DFT results

| formula | symmetry | case | functional | remark | result |
|---|---|---|---|---|---|
| Au$_3$Sn$_2$Sb$_2$ (gold tin antimonide) | #12 | (110)-oriented surface, 8.1 Å film | BLYP | - | density of states within about 0.2 eV of the Fermi level 0.444 states/eV per atom |
| YNi6Ge6 | P6/mmm | (10-11) surface, 7.7 Å film | HISS | - | density of states within about 0.2 eV of the Fermi level 0.348 states/eV per atom |
| RuCuAl$_2$ intermetallic | #225 | (110)-oriented surface, 4.2 Å film | rev-vdW-DF2 | - | density of states within about 0.2 eV of the Fermi level 0.558 states/eV per atom |
| YRuSn$_2$ intermetallic | #63 | (001)-oriented surface, 11.0 Å film | PBEsol | - | density of states within about 0.2 eV of the Fermi level 0.627 states/eV per atom |
| V$_2$FeGa intermetallic | #40 | (110)-oriented surface, 9.3 Å film | LDA | - | density of states within about 0.2 eV of the Fermi level 1.032 states/eV per atom |
| Sc$_2$CuGa$_2$ intermetallic | #12 | (010)-oriented surface, 8.2 Å film | AM05 | - | density of states within about 0.2 eV of the Fermi level 0.820 states/eV per atom |
| Nb$_4$GaC$_2$P | #187 | (11$\bar{2}$0)-oriented surface, 8.0 Å film | v2-sregTM | - | density of states within about 0.2 eV of the Fermi level 0.646 states/eV per atom |
| PtAg$_3$Zn$_4$ intermetallic | - | (110)-oriented film, about 8 Å thick, with Cu for the outermost Ag | HSE06 | - | density of states within about 0.2 eV of the Fermi level 0.255 states/eV per atom |
| Mg$_2$Pd$_3$Sn$_3$ intermetallic | #193 | (11$\bar{2}$0)-oriented surface, 7.9 Å film | HSE06 | doubtful | density of states within about 0.2 eV of the Fermi level 0.417 states/eV per atom |
| ordered Ta$_{0.5}$Nb$_{0.5}$W | #123 | (110)-oriented surface, 6.8 Å film | HSEsol+SOC | - | density of states within about 0.2 eV of the Fermi level 0.713 states/eV per atom |
| 1T-titanium disulfide | - | two-dimensional structure, 3 layers | rev-vdW-DF2 | - | density of states within about 0.2 eV of the Fermi level 0.162 states/eV per atom |
| Ti$_4$MoIr$_5$ intermetallic | #123 | (101)-oriented surface, 8.5 Å film | PBEsol | - | density of states within about 0.2 eV of the Fermi level 0.964 states/eV per atom |
| NiCu$_2$Si (nickel copper silicide) | #119 | (100)-oriented surface, 3.6 Å film | r2SCAN | doubtful | density of states within about 0.2 eV of the Fermi level 0.382 states/eV per atom |
| Ti$_5$NbRu$_6$ intermetallic | #71 | (001)-oriented surface, 19.5 Å film | r2SCAN | - | density of states within about 0.2 eV of the Fermi level 0.489 states/eV per atom |
| HfCo$_2$B$_2$ (hafnium cobalt boride) | #139 | (100)-oriented surface, 3.4 Å film | r2SCAN | - | density of states within about 0.2 eV of the Fermi level 1.057 states/eV per atom |
| LaScGa$_2$ intermetallic | #225 | (110)-oriented surface, 5.0 Å film | HSE06 | - | density of states within about 0.2 eV of the Fermi level 1.012 states/eV per atom |
| HfAg | P4/nmm | (001) surface, 19.6 Å film | r2SCAN | - | density of states within about 0.2 eV of the Fermi level 0.736 states/eV per atom |
| Ti$_8$Ta intermetallic | #139 | - | HSEsol | - | density of states within about 0.2 eV of the Fermi level 1.003 states/eV per atom |
| Mg$_5$Zn intermetallic | #187 | - | r2SCAN+D3(BJ) | - | density of states within about 0.2 eV of the Fermi level 0.353 states/eV per atom |
| Ag$_5$Al intermetallic | #164 | (11$\bar{2}$0)-oriented surface, 8.7 Å film | rev-vdW-DF2 | doubtful | density of states within about 0.2 eV of the Fermi level 0.375 states/eV per atom |
| Co$_2$AlSi (cobalt aluminum silicide) | - | (110)-oriented film, about 8 Å thick (on the ordered crystal's own axes), with In for the outermost Al | vdW-DF-C09 | - | density of states within about 0.2 eV of the Fermi level 0.797 states/eV per atom |
| HgBi$_2$ intermetallic | #164 | (10$\bar{1}$0)-oriented surface, 15.6 Å film | HSE06 | - | density of states within about 0.2 eV of the Fermi level 0.399 states/eV per atom |
| FePtCu$_2$ intermetallic | #99 | (110)-oriented surface, 7.6 Å film | HSE06 | - | density of states within about 0.2 eV of the Fermi level 0.330 states/eV per atom; spin polarisation near the Fermi level -35.35 %; largest spin moment on one atom 3.467 μB |
| Y$_3$RhIn$_2$Al$_3$ intermetallic | #189 | - | HSE06 | doubtful | density of states within about 0.2 eV of the Fermi level 0.308 states/eV per atom |